With PBEsol, we obtain for a 2D sheet of Pb$_{2}$SeTe a share of 589 nm light that the free film absorbs of 29.19 % and a share of 193 nm light that the free film absorbs of 6.087 %.